Simulation summary

r²SCAN gives the fcc Cu Σ5(210)[001] symmetric tilt grain boundary with substitutional Mo (one Mo atom per 0.14 nm² of boundary, pulled along its normal at 0 K with the lateral lattice held, 30-site bicrystal 3.6 Å across at its narrowest with boundaries 12 Å apart) (remark: not checked against measurements) a relative change in ideal tensile strength, (σ_max − σ_max(clean GB))/σ_max(clean GB) of 10.1 %.